First-principles data

rhombohedral Ga5P2As2Sb (space group R3m, no. 160) | GFN1-xTB (tight binding) | volume: 24.3 Å³/atom